DFT results

According to BEEF-vdW, Sr4TeSeH4 (No. 10) (remark: doubtful: it includes the strain energy of another functional's geometry) has a mixing enthalpy with respect to I4/mmm Sr2TeH2 and I4/mmm Sr2SeH2 of 9.221 meV/atom.